Simulation summary

| Formula | Symmetry | Functional | Result |
|---|---|---|---|
| rhombohedral Tl2Hf(BO3)2 | R-3m | r2SCAN+rVV10 shifted to the HSE06 gap | refractive index at 589 nm (across c) 2.15; refractive index at 589 nm (along c) 2.03 |
| trigonal CdZnSeS | P3m1 | r2SCAN shifted to the HSE06 gap | refractive index at 589 nm (across c) 2.55; refractive index at 589 nm (along c) 2.56 |
| triclinic C7H9Cl3GaN | P-1 | r2SCAN+rVV10 shifted to the HSE06 gap | refractive index at 589 nm (at 47° from c) 1.61; refractive index at 589 nm (at 12° from b) 1.75; refractive index at 589 nm (at 33° from a) 1.83 |
| Na2LaScTe4 | P2/m | r2SCAN+rVV10 shifted to the HSE06 gap | refractive index at 589 nm (perpendicular to the ab plane) 2.89; refractive index at 589 nm (along b) 3.35; refractive index at 589 nm (along a) 3.37 |
| Zn2GeTe4 | I-42m | r2SCAN+rVV10 shifted to the HSE06 gap | refractive index at 589 nm (across c) 3.97; refractive index at 589 nm (along c) 3.73 |
| K2TlPaTe4 | P2/m | r2SCAN+rVV10 shifted to the HSE06 gap | refractive index at 589 nm (nearly perpendicular to the bc plane) 2.68; refractive index at 589 nm (along b) 3.45; refractive index at 589 nm (at 8° from c) 3.55 |
| K2USnSe4 | P2/m | r2SCAN+rVV10 shifted to the HSE06 gap | refractive index at 589 nm (perpendicular to the ab plane) 2.49; refractive index at 589 nm (along b) 3.17; refractive index at 589 nm (along a) 3.21 |
| Pb2Cd3(SeO3)4I2 | P2/c | r2SCAN shifted to the HSE06 gap | refractive index at 589 nm (at 54° from c) 2.02; refractive index at 589 nm (at 26° from a) 2.13; refractive index at 589 nm (along b) 2.15 |